V_O defect in a stack of a-HfO2 sandwiched between TiN(111) electrodes, with added O at an areal density of 5.2 nm⁻², 5.5 Å from the electrode's outer plane at interface 1, in the amorphous HfO2, at a site bonded to 4 Hf, 8.6×10¹³ per cm²
functional: LAK
remark: one site in one model
number of electrons the electrode gains from the defect, from Bader analysis: -0.15